formula & system & theory & remark & result \\
\hline
α-cristobalite SiO2(101) with 4.9 NH2 per nm² & band of the N-H stretch of NH2 bonded to Hf and Si (the lower in wavenumber of 2 such; one mode per cell) at the reacting site after the step N-H* + HfCl4 → N-HfCl3* + HCl, 1.6 nm² cell & rev-vdW-DF2 & one of several forms of this termination; the product may have lower forms & avg. bond length (stretching bonds) 1.033 angstrom \\
InGaZnO$_{4}$ (amorphous) & one He atom, at one cell's bottleneck, in a ring of 1 Ga, 1 In, 2 Zn and 4 O atoms, centred 1.58 Å from the nearest atom of the undisturbed glass, closest contact He to Zn 1.85 Å & r²SCAN on r²SCAN+rVV10 geometries & not checked against measurements; a learned potential made the glass & gas permeation barrier, taken as the maximum insertion energy along the easiest path through the glass with respect to the free gas 1.64 eV; diffusion barrier (highest point on the lowest-barrier path through the glass, relative to the lowest-energy site) 1.32 eV \\